PBE0-D3(BJ)//ωB97X-D3(BJ) predicts that the gas-phase dissociative ionization e⁻ + AlMe(OH)2 → AlMe(OH)⁺ + OH + 2 e⁻ (remark: not checked against measurements) has a thermochemical threshold at 0 K of 11.97 eV.
CCSD(T)//ωB97X-D3(BJ) predicts that Cl-atom loss on electron ionization of gaseous MoFCl2 (products: MoFCl⁺ + Cl + 2 e⁻) (remark: not checked against measurements) has a thermochemical threshold at 0 K of 12.73 eV.
r²SCAN-D4//ωB97X-D3(BJ) gives the gas-phase dissociative ionization e⁻ + TiCpMe → TiCp⁺ + CH3 + 2 e⁻ (remark: not checked against measurements) a thermochemical threshold at 0 K of 8.34 eV.
B2GP-PLYP-D3(BJ)//ωB97X-D3(BJ) predicts that dissociative electron attachment to gas-phase Ru(NH2)2 forming NH2⁻ and Ru(NH2) (remark: not checked against measurements; a ground state's spin is unsure) has a thermochemical threshold at 0 K of 2.53 eV.
CCSD(T)//ωB97X-D3(BJ) gives the gas-phase dissociative electron attachment e⁻ + TaCl2(OMe) → TaCl(OMe) + Cl⁻ (remark: not checked against measurements; a ground state's spin is unsure) a thermochemical threshold at 0 K of 1.16 eV.
ωB97M-V//ωB97X-D3(BJ) predicts that the gas-phase dissociative ionization e⁻ + VO(OiPr)3 → V(OiPr)3 + O⁺ + 2 e⁻ (remark: not checked against measurements) has a thermochemical threshold at 0 K of 19.62 eV.
r²SCAN-D4//ωB97X-D3(BJ) gives the gas-phase dissociative ionization e⁻ + SnMeCl3 → SnCl3 + CH3⁺ + 2 e⁻ (remark: not checked against measurements) a thermochemical threshold at 0 K of 12.75 eV.
B2GP-PLYP-D3(BJ)//ωB97X-D3(BJ) predicts that O-atom loss on electron ionization of gaseous CrOCl (products: CrCl⁺ + O + 2 e⁻) (remark: not checked against measurements; spin-contaminated) has a thermochemical threshold at 0 K of 12.80 eV.
B2GP-PLYP-D3(BJ)//ωB97X-D3(BJ) predicts that the gas-phase DEA reaction ZrCl3(OAc) + e⁻ → ZrCl2(OAc)⁻ + Cl (remark: not checked against measurements; a ground state's spin is unsure) has a thermochemical threshold at 0 K of 3.86 eV.
ωB97M-V//ωB97X-D3(BJ) predicts that the gas-phase dissociative ionization e⁻ + Pt(MeCp)Me3 → Pt(MeCp)Me2⁺ + CH3 + 2 e⁻ (remark: not checked against measurements) has a thermochemical threshold at 0 K of 8.95 eV.
B2GP-PLYP-D3(BJ)//ωB97X-D3(BJ) gives dissociative electron attachment to gas-phase C2F5CN forming CF3⁻ and CF2CN (parent molecule: pentafluoropropionitrile) (remark: not checked against measurements) a thermochemical threshold at 0 K of 1.98 eV.
PBE0-D3(BJ)//ωB97X-D3(BJ) gives the capture of a free electron by vapor-phase SnCl3(O2CH) with dissociation to SnCl3⁻ + O2CH (remark: not checked against measurements) a thermochemical threshold at 0 K of -0.61 eV.
ωB97M-V//ωB97X-D3(BJ) predicts that the gas-phase dissociative electron attachment e⁻ + Rh(MeCp)(C4H6) → Rh(C4H6) + MeCp⁻ (ligand: butadiene) (remark: not checked against measurements) has a thermochemical threshold at 0 K of 2.63 eV.
ωB97M-V//ωB97X-D3(BJ) predicts that the gas-phase dissociative ionization e⁻ + AlMe2(NHMe) → AlMe2 + NHMe⁺ (rearranged) + 2 e⁻ (remark: not checked against measurements) has a thermochemical threshold at 0 K of 10.36 eV.
ωB97M-V//ωB97X-D3(BJ) predicts that the gas-phase dissociative ionization e⁻ + SiH2(PMe3) → SiH2⁺ + PMe3 + 2 e⁻ (remark: not checked against measurements) has a thermochemical threshold at 0 K of 10.63 eV.
ωB97M-V//ωB97X-D3(BJ) predicts that the gas-phase dissociative electron attachment e⁻ + W(NtBu)(NMe2)2 → W(NMe2)2 + NtBu⁻ (remark: not checked against measurements; a ground state's spin is unsure) has a thermochemical threshold at 0 K of 5.39 eV.
PBE0-D3(BJ)//ωB97X-D3(BJ) predicts that the Ti(OH)2 + O⁻ channel of DEA to gaseous TiO(OH)2 (remark: not checked against measurements) has a thermochemical threshold at 0 K of 5.24 eV.
ωB97M-V//ωB97X-D3(BJ) predicts that the capture of a free electron by vapor-phase ZrCl2(OH)2 with dissociation to ZrCl2(OH)⁻ + OH (remark: not checked against measurements) has a thermochemical threshold at 0 K of 4.37 eV.
ωB97M-V//ωB97X-D3(BJ) gives the TiCl2 + I⁻ channel of DEA to gaseous TiCl2I (remark: not checked against measurements) a thermochemical threshold at 0 K of -0.12 eV.
PBE0-D3(BJ)//ωB97X-D3(BJ) predicts that the gas-phase dissociative ionization e⁻ + TaMe5 → TaMe4 + CH3⁺ + 2 e⁻ (remark: not checked against measurements; a structure keeps a stray imaginary mode) has a thermochemical threshold at 0 K of 12.31 eV.
PBE0-D3(BJ)//ωB97X-D3(BJ) gives the gas-phase dissociative ionization e⁻ + GaH2Me → GaHMe + H⁺ + 2 e⁻ (remark: not checked against measurements) a thermochemical threshold at 0 K of 16.92 eV.
B2GP-PLYP-D3(BJ)//ωB97X-D3(BJ) gives the capture of a free electron by vapor-phase SiCl3(NSi2H6) with dissociation to SiCl3⁻ + NSi2H6 (remark: not checked against measurements) a thermochemical threshold at 0 K of 2.18 eV.
PBE0-D3(BJ)//ωB97X-D3(BJ) gives the gas-phase dissociative electron attachment e⁻ + Ta(NtBu)(OH)3 → Ta(OH)3 + NtBu⁻ (remark: not checked against measurements) a thermochemical threshold at 0 K of 5.68 eV.
ωB97M-V//ωB97X-D3(BJ) gives the gas-phase dissociative ionization e⁻ + Hf(CH2SiMe3)Cl3 → Hf(CH2SiMe3)Cl2 + Cl⁺ + 2 e⁻ (remark: not checked against measurements) a thermochemical threshold at 0 K of 18.39 eV.